First-principles data

1. cubic chromium nitride: BEEF-vdW, with its ensemble's spread formation energy -0.5 eV/atom; vs experiment: formation enthalpy -29.8 kcal/mol (298 K)